Simulation summary

compound & space group & functional & result \\
\hline
barium magnesium platinum germanide (Ba₂MgPt₃Ge₄) & P4̄m2 & r2SCAN & unscreened plasma energy of free electrons 4.36 eV; least unscreened plasma energy over polarisations 3.63 eV; lowest plasmon 12.44 eV; plasmonic quality −ε1/ε2 at 633 nm 0.36; sunlight absorbed by an opaque piece 42 %; daylight through a 10 nm film 39 % \\
potassium zinc iron fluoride (K₃ZnFe₂F₉) & C2 & r²SCAN+U & largest spin moment within a sphere 3.43 μB; mean spin splitting in the top 1 eV of filled states 0.012 eV; mean spin splitting in the bottom 1 eV of empty states 0.036 eV; best other order less best altermagnet 0.9 meV per magnetic atom \\